According to r2SCAN+D3(BJ), Bi3InS6 [R3m, no. 160] has a min. optical phonon freq. at Γ (imag. as negative) of 17.42 cm⁻¹.

According to DFT (PBEsol), Zr2InN [P6_3/mmc, no. 194] ((11-20) biaxial strain, ε = +1%) has a min. optical phonon freq. at Γ (imag. as negative) of 63.57 cm⁻¹.